With r2SCAN+rVV10, we obtain for a free-standing (111) slab of nonpolar orthorhombic (Pbcn) HfO2 with 5 cation layers (indices based on a 4.9 × 5.7 × 5.2 Å unit cell, -1.5% in-plane biaxial strain, no adsorbates) (remark: not checked against measurements; it may have no barrier to the lower form; only metastable) a mean bond length of O bound to 2 cations (at the face with the higher vacuum level) of 2.00 Å, a mean Bader charge of O bound to 2 cations (at the face with the higher vacuum level) of -1.27 e, a mean bond length of O bound to 3 cations (at the face with the higher vacuum level) of 2.12 Å, a mean Bader charge of O bound to 3 cations (at the face with the higher vacuum level) of -1.32 e, a mean bond length of O bound to 4 cations (at the face with the higher vacuum level) of 2.26 Å and a mean Bader charge of O bound to 4 cations (at the face with the higher vacuum level) of -1.40 e.
Calculations on a free-standing (211) slab of antipolar orthorhombic (Pbca) Hf0.5Zr0.5O2 with 5 cation layers (Miller indices referred to a 10.0 × 5.2 × 5.1 Å cell, alternating Hf and Zr planes, under -3% biaxial strain, clean surfaces) with r2SCAN+rVV10 (remark: not checked against measurements) yield a mean bond length of O bound to 2 cations (at the face with the higher vacuum level) of 1.98 Å, a mean Bader charge of O bound to 2 cations (at the face with the higher vacuum level) of -1.26 e, a mean bond length of O bound to 3 cations (at the face with the higher vacuum level) of 2.13 Å, a mean Bader charge of O bound to 3 cations (at the face with the higher vacuum level) of -1.33 e, a mean bond length of O bound to 4 cations (at the face with the higher vacuum level) of 2.16 Å and a mean Bader charge of O bound to 4 cations (at the face with the higher vacuum level) of -1.34 e.